NSnTi₃ in #63, neutral vacant titanium site (15-fold site), 30-atom cell, from the pure elements / r2SCAN / formation energy 2.49 eV
Co₅Ni₂ (0 0 1) in #12, 10.8 Å film / vdW-DF2 / work function 4.70 eV
AgIn₄Zr₅ in #123 / MACE-MPA-0 (machine-learned potential) / lowest optical phonon at the zone centre (negative if imaginary) 43.17 cm⁻¹
NaO (11-20) in #194, 5.5 Å film / HISS / ionization energy 4.76 eV
AsNi₂Sn (0 0 1) in #59, 6.5 Å film / r2SCAN+rVV10 (remark: doubtful) / density of states within about 0.2 eV of the Fermi level 0.676 states/eV per atom
BiO₄Ta in #2, lanthanum replacing tantalum (site 1 of 2), 1 in 4 / r2SCAN / mean distance from the doped site to its 6 nearest neighbours 2.446 Å / change in volume per atom 2.143 %
TaMo3 in Fm-3m / r2SCAN / density of states within about 0.2 eV of the Fermi level 0.469 states/eV per atom / mean Fermi velocity 7.221 10⁵ m/s
MnTiVW in #216 / PBEsol / density of states within about 0.4 eV of the Fermi level 1.076 states/eV per atom
F₆InLi₂Na in #146, neutral lithium-on-sodium antisite defect, 40-atom cell, from the pure elements / LDA (remark: doubtful: it includes the strain energy of another functional's geometry) / formation energy -0.07 eV
Ca₂InZn₃ in #8 / BEEF-vdW / density of states within about 0.4 eV of the Fermi level 0.495 states/eV per atom
SrCo4Ge6, (001) film, about 8 Å thick (on the ordered crystal's own axes), with Pb for the outermost Ge / vdW-DF-cx / density of states within about 0.2 eV of the Fermi level 0.546 states/eV per atom
ordered Zr₀.₅Ti₀.₅Zn₂ in #216 / r2SCAN / density of states within about 0.4 eV of the Fermi level 0.403 states/eV per atom / spin polarisation near the Fermi level 2.68 % / largest spin moment on one atom 1.490 μB